compound & symmetry & system & experimental value & method & calculated band gap E$_{g}$ [eV] \\
\hline
Ag2SnSe3 & Imm2 & (010) surface, 6.3 Å film & bulk Ag2SnSe3 (phase not stated): band gap = 0.81 eV (293 K, photoelectric gap, photoconductivity) & HSE06 & 0.92 \\
Sr$_{2}$Cu & - & slab model of the (110) surface, t ≈ 8 Å, outermost Cu atoms replaced with Au & - & HSE06 & 0.00 \\